ordered CdS₀.₂Te₀.₈ in No. 8 | r2SCAN | theoretical electronic band gap: 0.71 eV
SrTi₂B₂O₇ in No. 155 | revTPSS | theoretical electronic band gap: 0.36 eV